Simulation summary

r²SCAN+rVV10//rev-vdW-DF2 predicts that Me-amd* + BH* formation from BHN(C(CH3)(NCH3))(CH3)* on a (0001)-oriented Ru surface (Me-amd: N,N'-dimethylacetamidinate) (remark: the same calculation in rev-vdW-DF2 missed its lab check) has an activation barrier relative to the adsorbed reactant of 1.13 eV.